organosilicate glass (SiCOH) with two methyl groups to three Si (modelled as Si27C18O45H54), one Cl2 molecule, at one cell's lowest site, centred 2.81 Å from the nearest atom of the undisturbed glass, closest contact Cl to O 2.67 Å
functional: PBE0-D3(BJ) on r2SCAN+rVV10 geometries
remark: not checked against measurements; the glass is a bond-switching model; for the intact gas, which may also react with the glass
solution energy E_sol (gas-phase reference, negative = bound): -0.41 eV

gas-phase dissociative electron attachment e⁻ + Sb(OMe) → Sb⁻ + OCH3
functional: ωB97M-V//ωB97X-D3(BJ)
remark: not checked against measurements
thermochemical threshold at 0 K: 1.39 eV

cobalt monosilicide (P213), Sb substituting for Co
functional: RPBE
remark: not checked against measurements; may not be converged with the cell's size
defect formation energy relative to the lowest-energy Sb site at the Co-rich limit where a native defect becomes spontaneous: 5.05 eV
defect formation energy relative to the lowest-energy Sb site at the Si-rich limit where a native defect becomes spontaneous: 1.60 eV
formation energy relative to the most stable Sb site, at the midpoint of the chemical potential range: 3.33 eV

Co_i in a-SiOCN:H (11% H), mean over cells' lowest sites
functional: DD-PBE0 on r2SCAN geometries
remark: not checked against measurements; the glass is a bond-switching model; an electronic state is unsure; this method may prefer other sites
(1+/0) donor level above the valence band: 3.78 eV
(0/1−) acceptor level above the valence band: 4.87 eV

amorphous InGaZnO4 of low density (5.24 g/cm³), In atom (bonded to 4 O; 3.17 Å from the defect) at interstitial H (charge -1; as H on metal; nearest metals In at 1.8 Å, Zn at 2.0 Å, Zn at 2.4 Å, Zn at 2.5 Å and In at 3.2 Å)
functional: HSE06 on r2SCAN geometries
remark: such values missed their lab check, which had only other elements; a learned potential made the glass; usually not the lowest form at this charge
¹¹⁵In C_Q: 327 MHz

tetragonal P42/nmc HfO2 supercell with substitutional Ce clustered on adjacent positions making up 12.5% of the cation sublattice, stress-free, Hf28Ce4O64 cell
functional: DFT-r2SCAN
remark: the same calculation in r2SCAN+rVV10 missed its lab check; the tetragonal cell is distorted, and is tetragonal only on average
ΔE relative to the polar Pca2_1 phase: 47.0 meV per formula unit

CH3(a) → CH2(a) + H(a) on the Ir(211) facet
functional: rev-vdW-DF2
remark: this method missed its lab check
E_TS − E_IS, with the adsorbed reactant as initial state: 0.16 eV

Cu on Zr's site in amorphous Zr61Ni39, mean over sites
functional: RPBE on r2SCAN geometries
remark: not checked against measurements; a learned potential made the glass; only 1 site gave a value; sites were chosen for an easy hop of the host's atom
hopping barrier to a neighbouring vacant Zr site: 0.76 eV

interstitial O in amorphous In-Ga-Zn oxide (In:Ga:Zn = 5:1:6), at a site where it rests at charge 0 as a peroxide ion, with O bonded to In at 2.20 Å, In at 2.28 Å, In at 2.55 Å, and O bonded to In at 2.23 Å, In at 2.28 Å, Zn at 2.40 Å
functional: DFT-HSE06
remark: a learned potential made the glass; not checked against measurements, and a related check on crystals missed; a single hole may be bound too weakly; one site in one model
(0/1−) acceptor level below the conduction band: -0.04 eV
(0/1−) acceptor level above the valence band: 2.26 eV

elementary step cyclo[CH2CH2CH2CH2CH]* ⟶ cyclo[CH2CH2CH2CHCH]* + H* on the Ni-terminated (100) facet of δ-Ni2Si in the cell setting b < a < c
functional: harmonic transition-state theory on r2SCAN+rVV10//rev-vdW-DF2
remark: the same calculation in rev-vdW-DF2 missed its lab check on barriers
log10(k_f/s⁻¹) at 200 °C: 13.0
log10(k_f/s⁻¹) at 300 °C: 13.1
log10(k_f/s⁻¹) at 400 °C: 13.1
log₁₀(k_−1/s⁻¹), reverse step, per site with θ = 1 for each reacting adsorbate, T = 300 °C: 9.4

magnesium oxide (Fm-3m), Pt at an interstitial site
functional: r2SCAN with HSE06 band edges
remark: a lower state may be missing; spin-orbit coupling matters here, and is left out; less sure for a partly filled d or f shell; the host's gap may be too narrow
(1+/0) donor level above the valence band: 2.79 eV
(1+/0) donor level below the conduction band: 3.75 eV

B3Ru7 (P63mc)
functional: DFT-r2SCAN
lattice constant a: 7.460 Å
c lattice constant: 4.704 Å
lab value: a = 7.469, c = 4.713 Å (Th7Fe3 type)